Computed values

MnMgKCl5 [C2/c, No. 15] by r2SCAN+U+rVV10 → CBM effective mass 3.80 m₀
SnMn2S4 [Cmmm, No. 65] by r²SCAN → effective mass of electrons along the crystallographic b axis 0.38 m₀, me* along c 0.48 m₀, a-axis electron effective mass 0.60 m₀
Sc4Ti2C3S3 [C2/c] by r²SCAN → mean atoms-in-molecules (AIM) basin volume for Sc 9.6 Å3, mean atoms-in-molecules (AIM) basin volume for Ti 9.1 Å3, mean atoms-in-molecules (AIM) basin volume for C 16.4 Å3, mean atoms-in-molecules (AIM) basin volume for S 21.9 Å3
PbCd6O8 [Fm-3m] by r2SCAN shifted to the HSE06 gap → linear absorption coefficient (direct transitions, 589 nm) 0.19 per μm, maximum theoretical PV efficiency for a 0.5-micrometer-thick absorber (direct absorption only) 7.2 %